According to r2SCAN+rVV10, Hf₂S₂SeTe (#156) (on the lattice of Ti2S2SeTe) has an avg. NN distance rNN of 2.593 Å and a Hf-site bond length averaged over the 6 nearest neighbours of 2.613 Å.

At the r²SCAN level, barium hexafluorotitanate (#166) (+2.4% uniaxial strain along [11-20], other dimensions held) shows an avg. NN distance rNN of 1.986 Å, a minimum first-shell distance around Ti of 1.873 Å and a d_max from Ti to its first coordination shell of 1.875 Å.

According to r²SCAN, L21 HfCo₂Ga (-3% uniaxial strain along [111], other dimensions held) has an avg. NN distance rNN of 2.508 Å, a minimum first-shell distance around Co of 2.501 Å and a d_max from Co to its first coordination shell of 2.588 Å.

At the r²SCAN level, ordered Ga₀.₅Al₀.₅N (#123) (+2% biaxial strain in the (100) plane, other dimensions held) shows an avg. NN distance rNN of 2.088 Å, a minimum first-shell distance around N of 2.088 Å and a d_max from N to its first coordination shell of 2.111 Å.

According to r²SCAN, Ba₂SrP₂O₆ (#12) (on the lattice of Ba2SrB2O6) has an avg. NN distance rNN of 1.858 Å and a P-site bond length averaged over the 3 nearest neighbours of 1.568 Å.

At the r²SCAN level, CaHfNbIr₂ (#119) (on the lattice of CaTiNbIr2) shows an avg. NN distance rNN of 2.699 Å and a Hf-site bond length averaged over the 4 nearest neighbours of 2.580 Å.

At the r²SCAN level, InAl4N5 (R-3m) (+1.6% biaxial strain in the (0001) plane, other dimensions held) shows an avg. NN distance rNN of 2.087 Å, a minimum first-shell distance around In of 2.268 Å and a d_max from In to its first coordination shell of 2.268 Å.

According to r²SCAN, zirconium(IV) nitride (#12) (remark: doubtful: two programs disagree under PBEsol) has an avg. NN distance rNN of 2.172 Å, a unit-cell edge length a of 10.70 Å, a unit-cell parameter c of 5.704 Å and a Zr-site bond length averaged over the 6 nearest neighbours of 2.234 Å.

At the r2SCAN+D3(BJ) level, Ga₃Al₃TeSe₂S₃ (#157) (+2% biaxial strain in the (0001) plane, other dimensions held) shows an avg. NN distance rNN of 2.428 Å, a minimum first-shell distance around Al of 2.372 Å and a d_max from Al to its first coordination shell of 2.472 Å.

At the r²SCAN level, V2Mn (I4/mmm) (-1.5% biaxial strain in the (110) plane, other dimensions held) shows an avg. NN distance rNN of 2.439 Å, a minimum first-shell distance around Mn of 2.439 Å and a d_max from Mn to its first coordination shell of 2.464 Å.

At the PBEsol level, YScAlN₃ (#156) (+2% uniaxial strain along [0001], other dimensions held) shows an avg. NN distance rNN of 2.224 Å, a minimum first-shell distance around N of 2.154 Å and a d_max from N to its first coordination shell of 2.358 Å.

At the HSE06 level, CdAlSbSe (#160) (-3% biaxial strain in the (0001) plane, other dimensions held) shows an avg. NN distance rNN of 2.514 Å, a minimum first-shell distance around Al of 2.404 Å and a d_max from Al to its first coordination shell of 2.597 Å.

At the HSE06 level, SrTaNO₂ (#99) (on the lattice of BaTaNO2) shows an avg. NN distance rNN of 2.096 Å and a Sr-site bond length averaged over the 12 nearest neighbours of 2.945 Å.

According to r²SCAN, Al7N3Sb4 (R3) (on the lattice of Ga7N3Sb4) has an avg. NN distance rNN of 2.214 Å and a mean radius of the first coordination shell around the aluminum site of 2.165 Å.

At the r²SCAN level, MgAuGaSe₃ (#8) (on the lattice of MgAgGaSe3) shows an avg. NN distance rNN of 2.443 Å and an Au-site bond length averaged over the 4 nearest neighbours of 2.670 Å.

According to r²SCAN, V₃Cr (#123) (on the lattice of Ta3Cr) (remark: doubtful) has an avg. NN distance rNN of 2.765 Å and a mean radius of the first coordination shell around the vanadium site of 2.941 Å.

At the r²SCAN level, V₄Ni (#12) (+3% biaxial strain in the (001) plane, other dimensions held) shows an avg. NN distance rNN of 2.465 Å, a minimum first-shell distance around Ni of 2.465 Å and a d_max from Ni to its first coordination shell of 3.007 Å.

At the r²SCAN level, Ti₂Rh (#139) (+1% biaxial strain in the (100) plane, other dimensions held) shows an avg. NN distance rNN of 2.692 Å, a minimum first-shell distance around Rh of 2.692 Å and a d_max from Rh to its first coordination shell of 2.692 Å.

At the r²SCAN level, CaCd5As4 (P-3m1) (on the lattice of CaMg5As4) shows an avg. NN distance rNN of 2.730 Å and a mean radius of the first coordination shell around the cadmium site of 2.763 Å.

At the r²SCAN level, Mg₂CdSe₂Te (#36) (-3% uniaxial strain along [100], other dimensions held) shows an avg. NN distance rNN of 2.601 Å, a minimum first-shell distance around Mg of 2.551 Å and a d_max from Mg to its first coordination shell of 2.758 Å.

At the PBEsol level, CaCd₂Sb₂ (#164) (on the lattice of CaMg2Sb2) shows an avg. NN distance rNN of 2.931 Å and a Cd-site bond length averaged over the 4 nearest neighbours of 2.887 Å.

According to HSE06, lead zirconate (#167) (on the lattice of BaZrO3) (remark: doubtful: two programs disagree under PBEsol) has an avg. NN distance rNN of 2.223 Å.

According to r²SCAN, TiNb₅W₂Al₄ (#107) (+3.6% shear strain between [110] and [001]) has an avg. NN distance rNN of 2.756 Å, a minimum first-shell distance around Ti of 2.758 Å and a d_max from Ti to its first coordination shell of 3.357 Å.

According to HSE06, ordered Mg₀.₅Hg₀.₅Se (#122) (+2% uniaxial strain along [001], other dimensions held) has an avg. NN distance rNN of 2.620 Å, a minimum first-shell distance around Se of 2.597 Å and a d_max from Se to its first coordination shell of 2.690 Å.